First-principles data

crystal	space group	system	method	remark	result
Hf4PtS8Se2	Cm	-	GGA-PBE	doubtful	hole mass (harmonic mean over directions) 0.388 m_e
Mg5CdSe4S2	Cm	-	GLLB-SC	-	hole mass (harmonic mean over directions) 0.706 m_e
AgAlTe2	I-42d	-	PW91	-	hole mass (harmonic mean over directions) 0.262 m_e
ZrSnHf4O12	I222	-	GGA-PBEsol	doubtful	hole mass (harmonic mean over directions) 2.286 m_e
YAl5N6	P2/m	-	mBJ	-	hole mass (harmonic mean over directions) 0.624 m_e
Se2S	C2	-	revPBE+D3(BJ)	doubtful	hole mass (harmonic mean over directions) 0.269 m_e
MgTa2O6	Amm2	-	r²SCAN	doubtful	hole mass (harmonic mean over directions) 3.165 m_e
ScGe2SbS5	P3m1	-	revTPSS	-	hole mass (harmonic mean over directions) 0.589 m_e
K2Pd3Te4	Fddd	-	WC	-	hole mass (harmonic mean over directions) 0.705 m_e
BaSrHf2O6	P4/mmm	-	SCAN	doubtful	hole mass (harmonic mean over directions) 1.265 m_e
In3Al2BN6	P31m	-	GGA-PBE	-	hole mass (harmonic mean over directions) 0.359 m_e; shear modulus (Hill average) 72.71 GPa; Young's modulus (Hill average) 189.2 GPa; highest zone-centre vibration of the computed cell 892.8 cm⁻¹; Poisson's ratio (Hill average) 0.301; longitudinal speed of sound in a polycrystal 6.787 km/s
HfZrGeSiO8	I-4	-	GGA-PBE	-	hole mass (harmonic mean over directions) 1.552 m_e; energy of mixing from Zr2GeSiO8 and Hf2GeSiO8 in the I-4 structure -0.135 meV/atom
Al3As2Sb	I-4m2	-	MS2	-	hole mass (harmonic mean over directions) 0.266 m_e
Hf4ZrS10	C2/m	-	PBE+D3(BJ)	-	hole mass (harmonic mean over directions) 0.654 m_e; shear modulus (Hill average) 28.46 GPa; Young's modulus (Hill average) 69.06 GPa
Pb3S2Se	Immm	-	GGA-PBEsol	doubtful: the gap is so narrow that the bands may be inverted	hole mass (harmonic mean over directions) 0.092 m_e
Ca2ZrTiO6	I4/m	-	r2SCAN+D3(BJ)	doubtful	hole mass (harmonic mean over directions) 0.756 m_e
ZnIn2TeSe3	Cm	-	PBE+D3(BJ)	-	hole mass (harmonic mean over directions) 0.190 m_e; energy of mixing from ZnIn2Se4 and ZnIn2Te4 in the I-42m structure 7.180 meV/atom
MgZn3Si4N8	R-3m	-	GGA-PBEsol	-	hole mass (harmonic mean over directions) 0.742 m_e
In3Al2GaSe6	-	nanosheet	revTPSS	-	hole mass (harmonic mean over directions) 2.909 m_e
SnBiSbTe4	R3m	nanosheet, 2 layers	rev-vdW-DF2	-	hole mass (harmonic mean over directions) 0.355 m_e
Li3VS4	P-43m	-	GGA-PBEsol	-	hole mass (harmonic mean over directions) 1.836 m_e
Sn3Ge5S4Se4	Pm	nanosheet, 2 layers	rev-vdW-DF2	-	hole mass (harmonic mean over directions) 0.309 m_e
HfGeSi4N8	I-4	-	GGA-PBE	doubtful	hole mass (harmonic mean over directions) 2.253 m_e
BN	Fmm2	nanosheet, 1 layer	LDA	-	hole mass (harmonic mean over directions) 0.617 m_e
WMo3S8	Cm	nanosheet, 1 layer	GGA-PBE	-	hole mass (harmonic mean over directions) 2.633 m_e
Al5P2As3	Imm2	-	r²SCAN	-	hole mass (harmonic mean over directions) 0.309 m_e
In2Ga2AlAs5	Cm	-	GGA-PBEsol	doubtful: the gap is so narrow that the bands may be inverted	hole mass (harmonic mean over directions) 0.050 m_e
ScNbO4	I-4m2	-	mBJ	doubtful	hole mass (harmonic mean over directions) 2.760 m_e
Ge2TeSe	Pmc2_1	nanosheet, 1 layer	LDA	-	hole mass (harmonic mean over directions) 0.236 m_e
LuSiGeNbO8	I-4m2	-	r²SCAN	-	hole mass (harmonic mean over directions) 3.752 m_e; shear modulus (Hill average) 97.28 GPa; Young's modulus (Hill average) 253.7 GPa; elastic constant C11 391.5 GPa; elastic constant C12 74.50 GPa; elastic constant C13 144.9 GPa
SnSiO4	C2	-	GGA-PBEsol	-	hole mass (harmonic mean over directions) 2.065 m_e
InGaS2	P3m1	-	PBE+D3(BJ)	-	hole mass (harmonic mean over directions) 0.299 m_e